DFT results

hexagonal Al5C3N [P6_3/mmc], chlorine interstitial (Cl_{i}) / r2SCAN, against HSE06's band edges / donor ionization energy ΔED from the conduction band edge: 0.49 eV / acceptor energy level EA measured from the top of the valence band: 1.91 eV / trap depth of the deepest defect level, relative to the nearest band edge: 0.49 eV
tetragonal HfHo3Rh4 [P4/mmm] / r2SCAN / elongation of the equilibrium crystal habit: 1.02 / Wulff shape flatness: 1 / largest {hkl} Wulff area fraction: 39.6 % / mean surface energy of the equilibrium morphology: 1.52 J/m^2 / 5 nm particle formation energy: -0.741 eV/atom / particle sphericity from the Wulff construction: 0.95
orthorhombic O3PbRb2 [Cmc2_1] / HSE06+D3 / formation energy: -1.27 eV/atom
cubic BiIrSe [P2_13] / HSE06 / calculated E_gap: 1.18 eV
cubic hafnium oxide [Fm-3m] / HSE06 / calculated minimum direct energy gap: 5.41 eV [measured: HfO2 (phase not stated): smallest direct gap 5.9 eV]
brannerite-type CdV2O6 [C2/m] / r2SCAN+rVV10 / crystallographic density Dx: 4.89 g/cm³ / energy relative to the most stable decomposition products: -22 meV atom⁻¹ / cohesive energy: 5.49 eV/atom [measured: density 4280 kg/m³]
hexagonal Ge3N5Sc9 [P-62m] / r2SCAN / formation energy: -1.52 eV/atom
tetragonal ordered In0.5Al0.5Se(110) surface [I4/mcm] / r2SCAN+rVV10 / surface energy γ: 0.24 J/m^2